Calculated properties

* wurtzite AlN (P63mc), Cr on Al's site, charge -2, spin 5/2, about C3v symmetry, nucleus: Al with 4 N at 1.82 to 1.91 Å, 3.16 Å from the atom with the most spin, mean of 3 alike: DD-PBE0 on HSE06 geometries quadrupole coupling eQVzz/h of ²⁷Al -5.79 MHz, net spin on the atom (in its Voronoi cell) 0.012 electrons
* α-Al₂O₃, La–La defect pair (La(Al)–La(Al)), charge +1, spin 1/2, about C1 symmetry, nucleus: Al with 6 O at 1.85 to 1.99 Å, 1.87 Å from the atom with the most spin: DD-PBE0 on HSE06 geometries quadrupole coupling eQVzz/h of ²⁷Al 2.47 MHz, net spin on the atom (in its Voronoi cell) -0.006 electrons